Simulation summary

At the r2SCAN+rVV10 level, the etch step (*O)3SiF + HF(g) + H2O(g) → (*O)2SiF2 + *OH + H2O(g) (HF breaking the Si-O back bond, with H2O as the proton's relay; biaxially strained by -4%) on α-cristobalite SiO2(101) with 4.9 single silanols per nm² (1.50 nm² cell) shows a zero-point vibrational energy (ZPVE) correction to the barrier height from the adsorbed state of -0.05 eV, a ZPE correction to ETS (referenced to the separated reactants) of 0.14 eV, a vibrational zero-point term in the energy of co-adsorption of both unreacted molecules of 0.18 eV and a zero-point vibrational energy (ZPVE) correction to the reaction energy, with reactants and products at infinite separation of 0.10 eV.